{"formula": "V_O with added H near the a-La₂O₃/a-SiO₂ interface", "case": "distance from interface 1 into the amorphous La₂O₃: 1.8 Å", "xc": "HISS", "remark": "one site in one model; the glass itself may hold the carrier; the same calculation in HSE06 missed its lab check", "(+1/0) charge transition level above the a-La₂O₃ VBM [eV]": 4.70, "(0/-1) charge transition level above the a-La₂O₃ VBM [eV]": 4.91}